{"formula": "Lu2Ru3Si5", "sg": "Ibam", "xc": "revPBE", "energy of formation [eV per atom]": -0.78}
{"formula": "rock-salt zirconium carbide", "xc": "PBE", "density of states within about 0.2 eV of the Fermi level [states/eV per atom]": 0.151, "mean Fermi velocity [10⁵ m/s]": 5.644, "shear modulus (Hill average) [GPa]": 164.4, "Young's modulus (Hill average) [GPa]": 395.7, "elastic constant C11 [GPa]": 463.6, "elastic constant C12 [GPa]": 102.3, "experiment": "shear modulus 172 GPa (single crystal, 298 K, carbon-deficient, C/Zr 0.94-0.89), Young's modulus 390 GPa (293 K), C11 472 GPa (cubic, single crystal, 298 K), C12 100 GPa (rock salt (B1))"}